Calculations on an O atom (bonded to 4 Zn; 2.93 Å from the defect) at an O vacancy holding one H (charge +1; as H on metal; the missing O was bonded to 2 In and 2 Zn; nearest metals Zn at 1.8 Å, In at 2.0 Å, In at 2.5 Å, Zn at 2.7 Å and In at 3.5 Å) in non-crystalline In–Ga–Zn oxide with [In]:[Ga]:[Zn] = 2:1:3 with r²SCAN (remark: not checked against measurements; a learned potential made the glass; without the cell's charged background, about 0.2 eV higher per unit of positive charge; with the core hole its sign may differ) yield an initial-state ΔBE(O 1s) vs. the O mean in the defect-free film of 0.11 eV and an initial-state O 1s core-level shift (CLS) from the same atom's binding energy in the pristine structure of 0.15 eV.
With DD-r2SCAN, we obtain for a pair made of titanium incorporated on the silicon sublattice and interstitial hydrogen in 4H-SiC (most stable geometry for each charge state) (remark: not checked against measurements) a lowest principal elastic dipole moment at charge +1 and EF = Ev (positive sign: defect expands the lattice) of 6.1 eV, an intermediate principal component of the defect elastic dipole in charge state +1, Fermi energy at the valence-band maximum, positive for a defect that expands the host of 17.6 eV and a highest elastic dipole principal value for the defect with charge +1, Fermi level at the top of the valence band (expansion positive) of 17.9 eV.
With DD-PBE0 on HSE06 geometries, we obtain for a pair made of chlorine incorporated on the oxygen sublattice and an oxygen vacancy in monoclinic ZrO2 (charge 0, spin 1/2, on the O site with 3 Zr at a mean 2.09 Å and the O site with 3 Zr at a mean 2.09 Å, about C1 symmetry, nucleus: Zr with 7 O at 2.06 to 2.25 Å, 3.36 Å from the atom with the most spin) (remark: not checked against measurements) a ⁹¹Zr quadrupole coupling constant CQ of -27.5 MHz.
Calculations on SiHCl3 adsorbed on α-cristobalite SiO2(101) with 4.9 F per nm² (coverage 0.61 per nm², intact) with rev-vdW-DF2//r2SCAN+rVV10 (remark: not checked against measurements) yield an adsorption energy, negative when adsorption is favourable of -0.30 eV.